{"compound": "P-3m1 Ta2C(01-11)/F-43m GaP(110) stack", "method": "r²SCAN+rVV10", "remark": "this method failed a lab check: work of separation", "work of interfacial separation [J/m2]": 2.09}
{"compound": "C2/c NdNbO4(110) on P42/mnm SnO2(100)", "method": "r²SCAN+rVV10", "work of interfacial separation [J/m2]": 1.30, "shortest interatomic distance across the interface [Å]": 2.05, "potential step due to the interface dipole [eV]": -2.27}
{"compound": "Fm-3m Cu(111)/P6/mmm SrPd5(0001) stack", "method": "r²SCAN+rVV10", "work of interfacial separation [J/m2]": 3.37, "shortest interatomic distance across the interface [Å]": 2.42, "Φ(Cu) − Φ(SrPd5) [eV]": -0.274}
{"compound": "I4/mcm TiSb2(110)/I41/amd ZrSiO4(110) stack", "method": "r²SCAN+rVV10", "remark": "this method failed a lab check: work of separation", "work of interfacial separation [J/m2]": 1.54}
{"compound": "Pnnm FeAs2(001)/Pnma Ca2GeO4(010) stack, coincidence cell 2", "method": "r²SCAN+rVV10", "work of interfacial separation [J/m2]": 1.29, "shortest interatomic distance across the interface [Å]": 1.90, "potential step due to the interface dipole [eV]": 1.39}
{"compound": "I4/mmm Ba3In2O6(001) on R-3m CuRhO2(01-12)", "method": "r²SCAN+rVV10", "work of interfacial separation [J/m2]": 1.18, "shortest interatomic distance across the interface [Å]": 2.11, "potential step due to the interface dipole [eV]": -1.77}
{"compound": "Fm-3m TiN(100) on P42/nmc HfO2(100)", "method": "r²SCAN+rVV10", "remark": "this method failed a lab check: work of separation", "work of interfacial separation [J/m2]": 1.46}
{"compound": "F-43m VFeSb(100)/Cmce LaOS(201) stack", "method": "r²SCAN+rVV10", "work of interfacial separation [J/m2]": 1.82, "shortest interatomic distance across the interface [Å]": 1.68, "potential step due to the interface dipole [eV]": 0.137}
{"compound": "P-6m2 NbN(10-10)/Fm-3m Li2Se(110) stack", "method": "r²SCAN+rVV10", "remark": "this method failed a lab check: work of separation", "work of interfacial separation [J/m2]": 0.659}
{"compound": "Pm-3m NiAl(110)/Pm-3m ScAl3(110) stack", "method": "r²SCAN+rVV10", "work of interfacial separation [J/m2]": 3.18, "shortest interatomic distance across the interface [Å]": 2.40, "Φ(NiAl) − Φ(ScAl3) [eV]": 0.807}
{"compound": "P21/c Pd7Se2(10-1)/P4/nmm WO3(001) stack", "method": "r²SCAN+rVV10", "remark": "this method failed a lab check: work of separation", "work of interfacial separation [J/m2]": 0.690}
{"compound": "Pna21 ZnSiN2(010)/R-3c Ga2O3(01-12) stack", "method": "r²SCAN+rVV10", "work of interfacial separation [J/m2]": 3.44, "shortest interatomic distance across the interface [Å]": 1.69, "potential step due to the interface dipole [eV]": 0.146}
{"compound": "Pnma CaTiO3(010)/Pna21 CdP2(100) stack", "method": "r²SCAN+rVV10", "work of interfacial separation [J/m2]": 0.824, "shortest interatomic distance across the interface [Å]": 2.25, "potential step due to the interface dipole [eV]": -0.117}
{"compound": "Fm-3m Cu(110)/P63mc CdBr2(0001) [4H polytype] stack, coincidence cell 2", "method": "r²SCAN+rVV10", "remark": "this method failed a lab check: work of separation", "work of interfacial separation [J/m2]": 0.463}
{"compound": "Pnma CaTiO3(001)/Pnma LaRhO3(100) stack", "method": "r²SCAN+rVV10", "work of interfacial separation [J/m2]": 3.05, "shortest interatomic distance across the interface [Å]": 1.97, "potential step due to the interface dipole [eV]": 0.183}
{"compound": "Cmcm InVO4(010)/P63/mmc MoS2(0001) stack", "method": "r²SCAN+rVV10", "work of interfacial separation [J/m2]": 0.264, "shortest interatomic distance across the interface [Å]": 3.01, "potential step due to the interface dipole [eV]": 0.305}